compound  system  method  remark  net s spin on the atom (in its PAW sphere) [electrons]  net p spin on the atom (in its PAW sphere) [electrons]  net d spin on the atom (in its PAW sphere) [electrons]
amorphous phase of InGaZnO4 (270 K/ps quench)  In atom (neighbours O at 2.07, 2.10, 2.13, 2.13 and 2.17 Å; nearest metal Ga at 3.10 Å; 5.12 Å from the defect) at an O vacancy holding one H (charge 0; as H on metal; the missing O was bonded to 1 In, 1 Ga and 2 Zn; nearest metals Ga at 1.8 Å, Zn at 1.9 Å, Zn at 2.2 Å, In at 2.4 Å and Zn at 3.4 Å)  r2SCAN  a learned potential made the glass; it may ionize in a larger cell; this form is never the stable one in HSE06  0.005  0.001  0.001